Calculated properties

Calculations on a V_In⁰ center (next to 3 P and 1 Sb) in Al3 In3 P4 Sb2 (P1) (48-atom cell, chemical potentials of the pure elements) with r²SCAN (remark: doubtful) yield an energy of formation of 2.53 eV.

Calculations on a V_Ga⁰ center (site 5 of 7) in As4 Ga7 P3 (R3m) (42-atom cell, chemical potentials of the pure elements) with r²SCAN yield an energy of formation of 4.71 eV.

Calculations on a V_Sn⁰ center in Pt1 S3 Sn1 Te1 (P3m1) (24-atom cell, chemical potentials of the pure elements) with rev-vdW-DF2 yield an energy of formation of 0.97 eV.

With optB86b-vdW, we obtain for a neutral Zn-on-Cd antisite (site 3 of 4) in Cd4Zn2Se5Te (P3m1) (36-atom cell, from the pure elements) (remark: doubtful: it includes the strain energy of another functional's geometry) an energy of formation of -0.32 eV.

Calculations on an In_Sc⁰ center in Ga1 In3 N6 Sc2 (C2/m) (36-atom cell, chemical potentials of the pure elements) with vdW-DF2 (remark: doubtful: it includes the strain energy of another functional's geometry) yield an energy of formation of 5.42 eV.

With r2SCAN+SOC, we obtain for a neutral Pt-on-In antisite in Pt3In (P63/mmc) (24-atom cell, In-rich) (remark: doubtful: it includes the strain energy of another functional's geometry) an energy of formation of 2.37 eV.

Calculations on a Cᵢ⁰ center in Al5 Co2 Ti1 (I4/mmm) (32-atom cell, chemical potentials of the pure elements) with LDA (remark: doubtful: it includes the strain energy of another functional's geometry) yield an energy of formation of 0.08 eV.

Calculations on a neutral Hf vacancy in HfTiWGe6 (P2) (36-atom cell, from the pure elements) with r²SCAN yield an energy of formation of 3.18 eV.

With TM, we obtain for a Cu_Ru⁰ center in Cu1 O4 Ru1 (Pnc2) (24-atom cell, chemical potentials of the pure elements) (remark: doubtful: it includes the strain energy of another functional's geometry) an energy of formation of 3.22 eV.

Calculations on a neutral Ru vacancy in Ru2NiB2 (P4/mbm) (40-atom cell, from the pure elements) with SG4 (remark: doubtful: it includes the strain energy of another functional's geometry) yield an energy of formation of 1.96 eV.

Calculations on a V_O⁰ center (site 1 of 2) in Ba3 Cu2 O5 S2 Sc2 (I4/mmm) (28-atom cell, chemical potentials of the pure elements) with MACE-MPA-0 (machine-learned potential) yield an energy of formation of 6.54 eV.

Calculations on a V_Se⁰ center (site 2 of 3) in Cd4 Hg3 Se3 Te4 (Cm) (42-atom cell, chemical potentials of the pure elements) with rev-vdW-DF2 (remark: doubtful: it includes the strain energy of another functional's geometry) yield an energy of formation of 1.54 eV.

Calculations on a V_Mg⁰ center in Ca2 Mg1 Ni2 (P4/mbm) (30-atom cell, chemical potentials of the pure elements) with r2SCAN+rVV10 yield an energy of formation of 1.27 eV.

With r²SCAN, we obtain for a Ge_Ti⁰ center in C1 Ge1 Ti2 (R3̄m) (28-atom cell, chemical potentials of the pure elements) an energy of formation of 4.00 eV.

Calculations on a V_N⁰ center (site 4 of 6) in Al1 Ga4 N6 Sc1 (P3m1) (36-atom cell, chemical potentials of the pure elements) with r²SCAN yield an energy of formation of 3.77 eV.

With r²SCAN, we obtain for a V_N⁰ center (site 4 of 5) in Al5 Ga1 N5 P1 (Cm) (36-atom cell, chemical potentials of the pure elements) an energy of formation of 6.05 eV.

With GGA-PBEsol, we obtain for a V_Al⁰ center in Al4 Ni3 Pt1 (I4/mmm) (32-atom cell, chemical potentials of the pure elements) an energy of formation of 2.44 eV.

Calculations on a neutral In vacancy (12-fold site) in CaIr2In7 (I4/mmm) (30-atom cell, from the pure elements) with r2SCAN+rVV10 yield an energy of formation of 1.31 eV.

Calculations on a neutral O interstitial in Ba2MgSbO6 (Fm-3m) (30-atom cell, from the pure elements) with r²SCAN yield an energy of formation of 1.48 eV.

Calculations on a V_Tc⁰ center in Cl4 Cs2 I2 Tc1 (I4/mmm) (36-atom cell, chemical potentials of the pure elements) with HSE06 (remark: doubtful: it includes the strain energy of another functional's geometry) yield an energy of formation of 3.10 eV.

With r²SCAN, we obtain for a neutral N vacancy in NaTaN2 (I-42d) (32-atom cell, from the pure elements) an energy of formation of 4.14 eV.

With BEEF-vdW, we obtain for a neutral Ni vacancy in Sr2NiCuSb2 (P-6m2) (24-atom cell, from the pure elements) an energy of formation of 0.08 eV.

Calculations on a V_Ir⁰ center in Ir1 Ti2 (I4/mmm) (Ir-rich limit, 27-atom supercell) with PET-MAD-S 1.6 (machine-learned potential) yield an energy of formation of 2.66 eV.

With r²SCAN, we obtain for a V_O⁰ center (next to 1 Mg and 5 Zn) in ordered Mg₀.₅Zn₀.₅O (P2/m) (32-atom cell, chemical potentials of the pure elements) an energy of formation of 5.00 eV.